DFT results

Within r²SCAN, tetragonal InZnAu4Y2 (P4/mmm) is found to have a ρλ along the worst axis of 11.7 ×10⁻¹⁶ Ω m².